When gaseous SiCl(OSiH3) (name: chloro(siloxo)silicon) is calculated with binary-encounter-Bethe (BEB) theory on G0W0 levels//ωB97X-D3(BJ) (remark: not checked against measurements), the total EI cross section (100 eV) is 11.7 Å², the total EI cross section (200 eV) is 9.04 Å², the total EI cross section (500 eV) is 5.18 Å² and the total EI cross section (1000 eV) is 3.10 Å².
We ran binary-encounter-Bethe (BEB) theory on G0W0 levels//ωB97X-D3(BJ) on gaseous AsH3 (name: arsine) (remark: not checked against measurements) and found that its total EI cross section (100 eV) is 4.96 Å², its total EI cross section (200 eV) is 3.61 Å², its total EI cross section (500 eV) is 1.98 Å² and its total EI cross section (1000 eV) is 1.16 Å².
When gaseous SiFClBr2 (name: dibromochlorofluorosilane) is calculated with binary-encounter-Bethe (BEB) theory on G0W0 levels//ωB97X-D3(BJ) (remark: not checked against measurements), the total EI cross section (100 eV) is 14.0 Å², the total EI cross section (200 eV) is 10.9 Å², the total EI cross section (500 eV) is 6.31 Å² and the total EI cross section (1000 eV) is 3.80 Å².
When gaseous BCl3(NCMe) (name: (acetonitrile)trichloroboron) is calculated with binary-encounter-Bethe (BEB) theory on G0W0 levels//ωB97X-D3(BJ) (remark: not checked against measurements), the total EI cross section (100 eV) is 18.3 Å², the total EI cross section (200 eV) is 14.2 Å², the total EI cross section (500 eV) is 8.19 Å² and the total EI cross section (1000 eV) is 4.92 Å².
We ran binary-encounter-Bethe (BEB) theory on G0W0 levels//ωB97X-D3(BJ) on gaseous GaCl3(NCMe) (name: (acetonitrile)trichlorogallium) (remark: not checked against measurements) and found that its total EI cross section (100 eV) is 18.6 Å², its total EI cross section (200 eV) is 14.9 Å², its total EI cross section (500 eV) is 8.93 Å² and its total EI cross section (1000 eV) is 5.50 Å².
When gaseous Ge(SiCl3)Cl3 (name: trichloro(trichlorosilyl)germane) is calculated with binary-encounter-Bethe (BEB) theory on G0W0 levels//ωB97X-D3(BJ) (remark: not checked against measurements), the total EI cross section (100 eV) is 24.1 Å², the total EI cross section (200 eV) is 18.4 Å², the total EI cross section (500 eV) is 10.5 Å² and the total EI cross section (1000 eV) is 6.24 Å².
We ran binary-encounter-Bethe (BEB) theory on G0W0 levels//ωB97X-D3(BJ) on gaseous POCl (name: chlorooxophosphorus) (remark: not checked against measurements) and found that its total EI cross section (100 eV) is 7.58 Å², its total EI cross section (200 eV) is 6.05 Å², its total EI cross section (500 eV) is 3.56 Å² and its total EI cross section (1000 eV) is 2.15 Å².
We ran binary-encounter-Bethe (BEB) theory on G0W0 levels//ωB97X-D3(BJ) on gaseous SbO2Br (name: bromodioxoantimony) (remark: not checked against measurements) and found that its total EI cross section (100 eV) is 10.6 Å², its total EI cross section (200 eV) is 8.47 Å², its total EI cross section (500 eV) is 5.01 Å² and its total EI cross section (1000 eV) is 3.04 Å².
We ran binary-encounter-Bethe (BEB) theory on G0W0 levels//ωB97X-D3(BJ) on gaseous Ga(CH2SiMe3)Cl2 (name: dichloro(trimethylsilylmethyl)gallium) (remark: not checked against measurements) and found that its total EI cross section (100 eV) is 24.1 Å², its total EI cross section (200 eV) is 18.9 Å², its total EI cross section (500 eV) is 11.2 Å² and its total EI cross section (1000 eV) is 6.82 Å².
When gaseous PClBr2 (name: dibromochlorophosphine) is calculated with binary-encounter-Bethe (BEB) theory on G0W0 levels//ωB97X-D3(BJ) (remark: not checked against measurements), the total EI cross section (100 eV) is 14.3 Å², the total EI cross section (200 eV) is 10.6 Å², the total EI cross section (500 eV) is 5.94 Å² and the total EI cross section (1000 eV) is 3.53 Å².
When gaseous AlH2I (name: dihydridoiodoaluminium) is calculated with binary-encounter-Bethe (BEB) theory on G0W0 levels//ωB97X-D3(BJ) (remark: not checked against measurements), the total EI cross section (100 eV) is 8.51 Å², the total EI cross section (200 eV) is 6.07 Å², the total EI cross section (500 eV) is 3.28 Å² and the total EI cross section (1000 eV) is 1.92 Å².
When gaseous TiCl4(py) (name: tetrachloro(pyridine)titanium) is calculated with binary-encounter-Bethe (BEB) theory on G0W0 levels//ωB97X-D3(BJ) (remark: not checked against measurements), the total EI cross section (100 eV) is 29.4 Å², the total EI cross section (200 eV) is 23.1 Å², the total EI cross section (500 eV) is 13.4 Å² and the total EI cross section (1000 eV) is 8.11 Å².
We ran binary-encounter-Bethe (BEB) theory on G0W0 levels//ωB97X-D3(BJ) on gaseous ZnCl2(NMe3) (name: dichloro(trimethylamine)zinc) (remark: not checked against measurements) and found that its total EI cross section (100 eV) is 19.7 Å², its total EI cross section (200 eV) is 16.1 Å², its total EI cross section (500 eV) is 9.90 Å² and its total EI cross section (1000 eV) is 6.16 Å².
We ran binary-encounter-Bethe (BEB) theory on Hartree-Fock orbitals with an ωB97M-V threshold on gaseous WCl5(OSiMe3) (name: pentachloro(trimethylsiloxo)tungsten) (remark: not checked against measurements) and found that its total EI cross section (100 eV) is 30.5 Å², its total EI cross section (200 eV) is 24.0 Å², its total EI cross section (500 eV) is 14.0 Å² and its total EI cross section (1000 eV) is 8.46 Å².
When gaseous BeI2 (name: beryllium diiodide) is calculated with binary-encounter-Bethe (BEB) theory on G0W0 levels//ωB97X-D3(BJ) (remark: not checked against measurements), the total EI cross section (100 eV) is 11.2 Å², the total EI cross section (200 eV) is 8.00 Å², the total EI cross section (500 eV) is 4.35 Å² and the total EI cross section (1000 eV) is 2.55 Å².
When gaseous GeMe3(CF3) (name: trimethyl(trifluoromethyl)germane) is calculated with binary-encounter-Bethe (BEB) theory on G0W0 levels//ωB97X-D3(BJ) (remark: not checked against measurements), the total EI cross section (100 eV) is 17.1 Å², the total EI cross section (200 eV) is 14.2 Å², the total EI cross section (500 eV) is 8.69 Å² and the total EI cross section (1000 eV) is 5.36 Å².
When gaseous B(tBu)Cl2 (name: (tert-butyl)dichloroborane) is calculated with binary-encounter-Bethe (BEB) theory on G0W0 levels//ωB97X-D3(BJ) (remark: not checked against measurements), the total EI cross section (100 eV) is 19.3 Å², the total EI cross section (200 eV) is 15.1 Å², the total EI cross section (500 eV) is 8.69 Å² and the total EI cross section (1000 eV) is 5.23 Å².
When gaseous TaCl4Br (name: bromotetrachlorotantalum) is calculated with binary-encounter-Bethe (BEB) theory on G0W0 levels//ωB97X-D3(BJ) (remark: not checked against measurements), the total EI cross section (100 eV) is 20.9 Å², the total EI cross section (200 eV) is 16.0 Å², the total EI cross section (500 eV) is 9.14 Å² and the total EI cross section (1000 eV) is 5.47 Å².
When gaseous ZnCl(OSiH3) (name: chloro(siloxo)zinc) is calculated with binary-encounter-Bethe (BEB) theory on G0W0 levels//ωB97X-D3(BJ) (remark: not checked against measurements), the total EI cross section (100 eV) is 11.3 Å², the total EI cross section (200 eV) is 9.44 Å², the total EI cross section (500 eV) is 5.92 Å² and the total EI cross section (1000 eV) is 3.73 Å².
When gaseous SnH3(vinyl) (name: trihydrido(vinyl)tin) is calculated with binary-encounter-Bethe (BEB) theory on G0W0 levels//ωB97X-D3(BJ) (remark: not checked against measurements), the total EI cross section (100 eV) is 9.90 Å², the total EI cross section (200 eV) is 7.45 Å², the total EI cross section (500 eV) is 4.19 Å² and the total EI cross section (1000 eV) is 2.50 Å².
We ran binary-encounter-Bethe (BEB) theory on G0W0 levels//ωB97X-D3(BJ) on gaseous GeOCl2 (name: dichlorooxogermanium) (remark: not checked against measurements) and found that its total EI cross section (100 eV) is 10.6 Å², its total EI cross section (200 eV) is 8.37 Å², its total EI cross section (500 eV) is 4.88 Å² and its total EI cross section (1000 eV) is 2.94 Å².
When gaseous IrO2Cl2 (name: dichlorodioxoiridium) is calculated with binary-encounter-Bethe (BEB) theory on G0W0 levels//ωB97X-D3(BJ) (remark: not checked against measurements), the total EI cross section (100 eV) is 14.2 Å², the total EI cross section (200 eV) is 11.7 Å², the total EI cross section (500 eV) is 7.06 Å² and the total EI cross section (1000 eV) is 4.33 Å².
We ran binary-encounter-Bethe (BEB) theory on G0W0 levels//ωB97X-D3(BJ) on gaseous Fe(OAc)3 (name: tris(acetato)iron) (remark: not checked against measurements) and found that its total EI cross section (100 eV) is 26.3 Å², its total EI cross section (200 eV) is 22.5 Å², its total EI cross section (500 eV) is 14.1 Å² and its total EI cross section (1000 eV) is 8.77 Å².
We ran binary-encounter-Bethe (BEB) theory on G0W0 levels//ωB97X-D3(BJ) on gaseous HfCl3(acac) (name: (acetylacetonato)trichlorohafnium) (remark: not checked against measurements) and found that its total EI cross section (100 eV) is 28.6 Å², its total EI cross section (200 eV) is 22.8 Å², its total EI cross section (500 eV) is 13.4 Å² and its total EI cross section (1000 eV) is 8.11 Å².
We ran binary-encounter-Bethe (BEB) theory on G0W0 levels//ωB97X-D3(BJ) on gaseous Zn(OAc)2 (name: bis(acetato)zinc) (remark: not checked against measurements) and found that its total EI cross section (100 eV) is 17.6 Å², its total EI cross section (200 eV) is 15.4 Å², its total EI cross section (500 eV) is 9.97 Å² and its total EI cross section (1000 eV) is 6.32 Å².